Simulation summary

In experiments on Pt (Fm-3m), the C44 is 76 GPa (fcc). Within PBE, Pt in Fm-3m is found to have a single-crystal elastic constant C44 of 68.55 GPa.